Calculated properties

With DFT (r2SCAN), we obtain for a neutral ruthenium vacancy (Vac$_{Ru}$) (4-fold site) in tetragonal V$_2$Ru$_3$In (space group No. 123) (24-atom cell) a density of states within about 0.4 eV of the Fermi level of 0.793 states/eV per atom.
Calculations on Rh3Cu4 (space group I4/mmm) with r2SCAN+SOC yield a density of states within about 0.2 eV of the Fermi level of 0.928 states/eV per atom.
With hybrid DFT (HSE06), we obtain for the (010) surface of CrMoAs2 (space group Pmc21) (6.2 Å film) a density of states within about 0.2 eV of the Fermi level of 0.261 states/eV per atom.
With hybrid DFT (HSE06), we obtain for the (100) surface plane of tetragonal SrRhCoAs$_2$ (space group No. 119) (3.9 Å film) a theoretical band gap of 0.00 eV.
Calculations on a neutral Co vacancy (site 3 of 3) in V2Co3NiSi6 (space group R3m) (36-atom cell, from the pure elements) with DFT (r2SCAN) yield a formation energy of 2.44 eV.
With r2SCAN+SOC, we obtain for lithium at the silver position (LiAg) in tetragonal PdAu$_4$Ag$_4$ (space group No. 139) (1 in 12) a density of states within about 0.4 eV of the Fermi level of 0.233 states/eV per atom.
With MACE-MPA-0 (machine-learned potential), we obtain for V3Mn (space group Fm-3m) a formation energy of -0.18 eV per atom.
Calculations on ZrTiN2H2 (space group P4mm) with DFT-PBEsol yield a volume of 10.3 Å³ per atom.